We ran DFT (r2SCAN) on Ta2NbC2 [No. 15] and found that its enthalpy of formation is -0.65 eV atom⁻¹.